First-principles data

La4GePS2 (P2/m); r2SCAN+rVV10; resistivity times mean free path along worst axis: 30.3 ×10⁻¹⁶ Ω m²
Ba₂ZnGa₃Al₄ (P4̄m2); DFT-r2SCAN; resistivity times mean free path along worst axis: 78.6 ×10⁻¹⁶ Ω m²
Mg2NbPd8 (C2/m); DFT-r2SCAN; resistivity times mean free path along worst axis: 23.0 ×10⁻¹⁶ Ω m²
V₈Ru (I4/mmm); DFT-r2SCAN; resistivity times mean free path along worst axis: 8.17 ×10⁻¹⁶ Ω m²
Ni₂RuPt (P4/mmm); DFT-r2SCAN; resistivity times mean free path along worst axis: 11.7 ×10⁻¹⁶ Ω m²
YbAuIn₂ (Cmcm); DFT-r2SCAN; resistivity times mean free path along worst axis: 31.1 ×10⁻¹⁶ Ω m²
Cr₂IrB₂ (Pnnm); DFT-r2SCAN; resistivity times mean free path along worst axis: 40.3 ×10⁻¹⁶ Ω m²
La₂PdCu (P2₁/m); DFT-r2SCAN; resistivity times mean free path along worst axis: 17.2 ×10⁻¹⁶ Ω m²